Computed values

We ran HSE06 on r2SCAN geometries on an O atom (bonded to 4 In; 2.64 Å from the defect) at an O vacancy holding one H (charge +1; as H on metal; the missing O was bonded to 4 In; nearest metals In at 2.0 Å, In at 2.2 Å, In at 2.4 Å, In at 2.6 Å and In at 3.3 Å) in indium gallium oxide (amorphous, 3 In per 1 Ga) (remark: such values missed their lab check; a learned potential made the glass) and found that its NQCC C_Q for ¹⁷O is 1.38 MHz.

We ran HSE06 on r2SCAN geometries on an O atom (bonded to 2 In and 2 Zn; 3.01 Å from the defect) at an O vacancy holding one H (charge +1; as H on metal; the missing O was bonded to 2 In and 2 Zn; nearest metals Zn at 1.9 Å, In at 2.0 Å, Zn at 2.3 Å, In at 2.4 Å and Zn at 3.3 Å) in indium zinc oxide (amorphous, 1 In per 2 Zn) (remark: such values missed their lab check; a learned potential made the glass) and found that its NQCC C_Q for ¹⁷O is 2.19 MHz.